First-principles data

At the r²SCAN level, Sc2Cu7 (R-3m) shows an electrons per atom (filled shells, Sc 3d) of 1.9, a band centre from the Fermi level (filled shells, Sc 3d) of -2.21 eV, an electrons per atom (filled shells, Cu 3d) of 9.7 and a band centre from the Fermi level (filled shells, Cu 3d) of -3.30 eV.